formula & system & theory & remark & C 1s CLS (zero at C attached to H, 2 C and Mg in gas-phase Mg(Cp)2) [eV] & C 1s initial-state shift with respect to C bound to H, 2 C and Mg in the gas-phase MgCp2 molecule [eV] & screening-induced part of the C 1s core-level shift relative to the C bonded to H, 2 C and Mg in free MgCp2 molecules [eV] \\
\hline
dried non-crystalline SiO₂ with strained, surface-exposed Si and free OH at an areal density of 1.4 nm⁻² & C atom (bonded to H and 2 C; C-C 1.36 to 1.44 Å; one of 2 alike) of intact adsorbed MgCp2, surface coverage 0.69 nm⁻² & r2SCAN ΔSCF on r2SCAN+rVV10 geometries & not checked against measurements; one small patch, and a learned potential made the glass; the surface is metastable, as it has a lower form; partly dissociated, with a bond stretched by over 18%; at best metastable, as a reacted form is lower & 0.75 & 1.40 & -0.65 \\